Calculated properties

tetragonal AgCuSc [I4mm] | HISS | density of states within about 0.2 eV of the Fermi level 0.310 states/eV per atom | mean Fermi velocity 6.315 10⁵ m/s
orthorhombic Ga₂AgCaSi [Imm2] | mBEEF | density of states within about 0.2 eV of the Fermi level 0.202 states/eV per atom
PbGeSi8 [R3m] | DFT (r2SCAN) | density of states within about 0.2 eV of the Fermi level 0.097 states/eV per atom
tetragonal CoTa₄Si [I422] | DFT-PBEsol | density of states within about 0.2 eV of the Fermi level 0.890 states/eV per atom | shear modulus (Hill average) 104.9 GPa | Young's modulus (Hill average) 273.7 GPa | elastic constant C11 356.3 GPa | elastic constant C12 192.1 GPa | elastic constant C13 158.8 GPa
Sb3S2 [I4/mmm] | rVV10 | density of states within about 0.2 eV of the Fermi level 0.352 states/eV per atom
tetragonal Cd₂NiCo [P4/mmm] | optB88-vdW | density of states within about 0.2 eV of the Fermi level 0.866 states/eV per atom | mean Fermi velocity 2.391 10⁵ m/s
tetragonal Cu₂IrTi [P4/mmm] | HSE12s | density of states within about 0.2 eV of the Fermi level 0.602 states/eV per atom | mean Fermi velocity 3.476 10⁵ m/s
SrZn3Al [I4mm] | optPBE-vdW | density of states within about 0.2 eV of the Fermi level 0.489 states/eV per atom
orthorhombic ZnBa [Cmcm] | WC | density of states within about 0.2 eV of the Fermi level 0.854 states/eV per atom | mean Fermi velocity 3.067 10⁵ m/s
hexagonal Ni₅Cr [P-62m] | PBEsol+SOC | density of states within about 0.2 eV of the Fermi level 1.613 states/eV per atom | largest spin moment on one atom 0.988 μB | largest orbital moment on one atom, in size 0.008 μB
cubic ordered Ta₀.₅Nb₀.₅Mo [Fm-3m] | DFT (LDA) (remark: doubtful) | density of states within about 0.2 eV of the Fermi level 0.601 states/eV per atom
SrMgPtGe2 [I-4m2], +2.25% biaxial strain in the (001) plane, other dimensions held | DFT-PBEsol | density of states within about 0.2 eV of the Fermi level 0.367 states/eV per atom | energy relative to the unstrained cell 10.22 meV/atom | mean in-plane stress, positive in tension 3.374 GPa
trigonal Pt₂LaMgP₂ [P-3m1], on the lattice of MgLaNi2P2 | vdW-DF-C09 | density of states within about 0.2 eV of the Fermi level 0.381 states/eV per atom
tetragonal Pd₃CaB [P4mm], +4.5% shear strain between [001] and [110] | mBEEF | density of states within about 0.2 eV of the Fermi level 0.386 states/eV per atom | energy relative to the unstrained cell 1.430 meV/atom | shear stress 0.636 GPa
V6CuPd [Pm-3] | hybrid DFT (HSE06) | density of states within about 0.2 eV of the Fermi level 0.897 states/eV per atom
tetragonal Nb₃VC₂N₂ [P4/mmm] | DFT-PBEsol | density of states within about 0.2 eV of the Fermi level 0.513 states/eV per atom | shear modulus (Hill average) 192.7 GPa | Young's modulus (Hill average) 483.2 GPa | elastic constant C11 740.4 GPa | elastic constant C12 106.7 GPa | elastic constant C13 138.9 GPa
trigonal Zr₃Se₄Te₂ [P-3m1] | rev-vdW-DF2 | density of states within about 0.2 eV of the Fermi level 0.226 states/eV per atom
cubic TlCuPtMg [F-43m] | PBEsol+SOC | density of states within about 0.2 eV of the Fermi level 0.313 states/eV per atom | mean Fermi velocity 10.38 10⁵ m/s | elastic constant C11 114.1 GPa | elastic constant C12 119.2 GPa | elastic constant C44 55.61 GPa
rhombohedral NiCoIn₂Sb₂ [R3m], +1% biaxial strain in the (10-10) plane, other dimensions held | N12 | density of states within about 0.2 eV of the Fermi level 0.391 states/eV per atom | energy relative to the unstrained cell 2.425 meV/atom | mean in-plane stress, positive in tension 2.112 GPa
TaPt8 [I4/mmm] | r2SCAN+D3(BJ)-ATM | density of states within about 0.2 eV of the Fermi level 0.821 states/eV per atom
cubic InFe₂Ge [Fm-3m] | PBEsol+SOC (remark: not the ground state) | density of states within about 0.2 eV of the Fermi level 1.420 states/eV per atom | largest spin moment on one atom 1.611 μB | largest orbital moment on one atom, in size 0.070 μB
hexagonal Cu₃YB₂ [P6/mmm] | DFT (r2SCAN) | density of states within about 0.2 eV of the Fermi level 0.466 states/eV per atom | Drude plasma energy (mean over directions) 6.216 eV | Drude plasma energy (in the basal plane) 5.732 eV | Drude plasma energy (along c) 7.086 eV | resistivity times mean free path, ρλ (mean over directions) 8.411 10⁻¹⁶ Ω m² | resistivity times mean free path, ρλ (in the basal plane) 9.188 10⁻¹⁶ Ω m²
orthorhombic Ti₂WSi₆ [C222], on the lattice of WMo2Si6 | DFT (LDA) | density of states within about 0.2 eV of the Fermi level 0.296 states/eV per atom
tetragonal ordered TaCuSiAs₀.₅P₀.₅ [P4mm] | hybrid DFT (HSE06) | density of states within about 0.2 eV of the Fermi level 0.263 states/eV per atom | shear modulus (Hill average) 67.19 GPa | Young's modulus (Hill average) 176.8 GPa | elastic constant C11 295.6 GPa | elastic constant C12 132.0 GPa | elastic constant C13 101.6 GPa
Sc3NiGa3Si2 [P-62m] | DFT (r2SCAN) | density of states within about 0.2 eV of the Fermi level 0.432 states/eV per atom
orthorhombic In₄NiCoCa₂ [Amm2], on the lattice of Ca2NiAuIn4 | DFT-PBEsol | density of states within about 0.2 eV of the Fermi level 0.672 states/eV per atom | spin polarisation near the Fermi level -15.35 % | largest spin moment on one atom 0.409 μB
HfZrCdAg [P4mm] | DFT-PBEsol | density of states within about 0.2 eV of the Fermi level 0.485 states/eV per atom | mean Fermi velocity 4.531 10⁵ m/s | shear modulus (Hill average) 40.94 GPa | Young's modulus (Hill average) 108.7 GPa | elastic constant C11 156.3 GPa | elastic constant C12 54.80 GPa
orthorhombic hafnium monoboride [Cmcm] | DFT-PBEsol | density of states within about 0.2 eV of the Fermi level 0.565 states/eV per atom | mean Fermi velocity 4.026 10⁵ m/s | shear modulus (Hill average) 167.4 GPa | Young's modulus (Hill average) 395.1 GPa | Poisson's ratio (Hill average) 0.180 | longitudinal speed of sound in a polycrystal 5.877 km/s
tetragonal PtLiH [P4/mmm] | DFT (LDA) | density of states within about 0.2 eV of the Fermi level 0.144 states/eV per atom
Mo2RhNi [Pmmm] | hybrid DFT (HSE06) | density of states within about 0.2 eV of the Fermi level 0.479 states/eV per atom | mean Fermi velocity 5.419 10⁵ m/s
AgTl2AsTe2 [I-4m2] | mBEEF | density of states within about 0.2 eV of the Fermi level 0.108 states/eV per atom
rhombohedral ReSnS₄ [R3m] | r2SCAN+D3(BJ) | density of states within about 0.2 eV of the Fermi level 0.342 states/eV per atom